As measured, Sb2O4 (cervantite, Pna21) has a formation enthalpy of -907.5 kJ/mol (298.15 K). When β-O$_2$Sb in No. 15 is calculated with PBEsol, the formation energy is -1.4 eV atom⁻¹.
When As$_8$Te$_9$ in No. 166 is calculated with PBE+D4 (remark: doubtful: it includes the strain energy of another functional's geometry), the formation energy is 0.0 eV atom⁻¹.
When N$_2$ScY in No. 156 is calculated with r²SCAN+rVV10 (remark: doubtful: it includes the strain energy of another functional's geometry), the formation energy is -2.1 eV atom⁻¹.
When CHf$_3$N$_5$Ti$_3$ in No. 10 is calculated with PET-MAD-S 1.6 (machine-learned potential), the formation energy is -1.8 eV atom⁻¹.
When FeNi$_3$Pd$_3$Pt in No. 115 is calculated with SevenNet-0 (machine-learned potential), the formation energy is 0.0 eV atom⁻¹.
When Hf$_2$O$_8$TiZr in No. 111 is calculated with MACE-MPA-0 (machine-learned potential), the formation energy is -3.5 eV atom⁻¹.
When BaF$_6$GaLi in No. 163 is calculated with PET-MAD-S 1.6 (machine-learned potential), the formation energy is -3.5 eV atom⁻¹.
When B$_5$In$_3$N$_8$ in No. 156 is calculated with r²SCAN+D3(BJ), the formation energy is 0.1 eV atom⁻¹.
When Co3Ni20P6 in Fm-3m is calculated with PBE, the formation energy is -0.3 eV atom⁻¹.
We ran PBE on FeMnO$_6$SbSr in No. 146 and found that its formation energy is -1.7 eV atom⁻¹.
We ran MS2 on GeSn in No. 194 (remark: doubtful: it includes the strain energy of another functional's geometry) and found that its formation energy is 0.2 eV atom⁻¹.
We ran PBEsol on CdO$_6$Zn$_5$ in No. 156 and found that its formation energy is -1.4 eV atom⁻¹.